Formula	Method	Remark	Grain boundary energy [J/m²]
the asymmetric 54.0° grain boundary (-2 -11 8)/(-4 -1 2) (Σ63) in fcc Ir	GGA-PBEsol	not checked against measurements; a lower structure may exist	2.16
(43-74) twin boundary in TaN with the WC structure	RPBE	not checked against measurements; a lower structure may exist	2.834
asymmetric 60° grain boundary (3 1 -12)/(0 0 1) in D023 Al3Zr	r²SCAN	not checked against measurements	1.13
C11b MoSi2 (1 0 -1)/(-3 3 -2) 83° asymmetric grain boundary	RPBE	not checked against measurements	1.65